Computed values

| Formula | Space group | Method | Volume [Å³ per atom] |
|---|---|---|---|
| CdHgSeTe | Pm | MACE-MPA-0 (machine-learned potential) | 34 |